crystal, symmetry, system, theory, remark, result
trigonal PbPoMnO6, "P312, no. 149", "Pb(i)⁰ center, 27-atom cell", HSE, doubtful, theoretical widest gap in the density of states around E_F 0.910 eV
tetragonal Mg3La4Ge (1 1 0) surface, "P4/mmm, no. 123", 13.9 Å film, GGA-PBEsol, -, surface energy γ 0.85 J/m2
MgSc2Zn, P4mm, "Ga substituting for Zn, 1 in 8", DFT-LDA, doubtful: it includes the strain energy of another functional's geometry, substitution energy E_sub -0.50 eV
monoclinic La4IrSe2S, "P2/m, no. 10", "Cl(Se) center (site 2 of 2), 1 in 8", r²SCAN, -, lattice constant a 7.480 Å; cell parameter along the b axis 4.177 Å; unit cell dimension c 7.592 Å; mean dopant-site bond length (CN = 6) 3.254 Å; ΔV/V (per-atom volumes) 0.135 %
tetragonal VIr, -, "Si(Ir) center, 1 in 16", GGA-PBEsol, -, substitution energy E_sub -0.35 eV
Sc4Ge2O, I4/mmm, "(100) surface, 4.1 Å film", HSE, -, theoretical band gap 0.00 eV
CaY2ZrAs4, P2/m, "neutral Ca vacancy, 32-atom cell, from the pure elements", r²SCAN+SOC, doubtful: it includes the strain energy of another functional's geometry, ΔE_f 5.11 eV
tetragonal La2Pt4Ga3Al, "P-4m2, no. 115", "Pt(La)⁰ center, 30-atom cell, from the pure elements", GGA-PBEsol, -, ΔE_f 3.26 eV
Ba2TiSe4, -, "(100)-oriented slab, about 7 Å thick (on the ordered crystal's own axes), with Te for the outermost Se", GGA-PBEsol, doubtful: the smearing may have much effect on the result, magnetic moment per atom 0.01 μB/atom
cubic NbIr3, "Pm-3m, no. 221", "Si(Ir) center, 1 in 24", r²SCAN+rVV10, -, "near-Fermi-level density of states (DOS, window half-width ≈ 0.4 eV) 0.357 states/eV per atom"
tetragonal Hf3RhCo2, "P4/mmm, no. 123", "V(Co)⁰ center, 24-atom cell", GGA-PBEsol, -, "near-Fermi-level density of states (DOS, window half-width ≈ 0.4 eV) 0.908 states/eV per atom; electron spin polarization in an energy window around E_F -1.64 %; total spin magnetic moment of the cell 2.553 μ_B; maximum local spin moment 0.830 μ_B"
orthorhombic Ti3Sn (0 1 0) surface, -, 5.2 Å film, rev-vdW-DF2, -, "near-Fermi-level density of states (DOS, window half-width ≈ 0.2 eV) 1.910 states/eV per atom"
Co6Hf2ZrSi6, C2/m, "Pt substituting for Co (site 2 of 2), 1 in 12", GGA-PBEsol, -, "near-Fermi-level density of states (DOS, window half-width ≈ 0.4 eV) 0.554 states/eV per atom"
orthorhombic Ba5Ga2Sb, "Fmmm, no. 69", "Sr(Ba) center (4-fold site), 1 in 20", GGA-PBEsol, -, "near-Fermi-level density of states (DOS, window half-width ≈ 0.4 eV) 0.943 states/eV per atom"
ZrAsS, Immm, "(100) surface, 7.2 Å film", DFT-LDA, -, vacuum work function 4.49 eV
La2GeI2, -, "Se(I) center in a sheet, 1 in 14", r²SCAN, -, substitution energy E_sub 0.72 eV
AgCu, P4mm, "Au substituting for Ag (site 2 of 5), 1 in 20", r²SCAN, -, "near-Fermi-level density of states (DOS, window half-width ≈ 0.4 eV) 0.272 states/eV per atom"
InAt3, C2/m, -, rVV10, -, average volume per atom 43.0 Å³ per atom
Al4P2AsSb, P3m1, "(11-20) surface, 10.0 Å film", r²SCAN, -, electron affinity χ 3.80 eV
orthorhombic Au5In3, "Cmcm, no. 63", "H(i)⁰ center, 32-atom cell, Au-rich", GGA-PBEsol, -, ΔE_f 0.43 eV
Ge2SeTe, -, 2D slab, DFT-LDA, doubtful, ionization energy 4.37 eV
Ca2Ag, I4/mcm, -, GGA-PBEsol, -, "near-Fermi-level density of states (DOS, window half-width ≈ 0.4 eV) 0.782 states/eV per atom"
CsCaBr3, Cmcm, "(100) surface, 6.4 Å film", vdW-DF3-opt1, -, ionization energy 5.05 eV
PuOsB4, Cmmm, "(010) surface, 4.7 Å film", DFT-LDA, not the ground state, vacuum work function 3.49 eV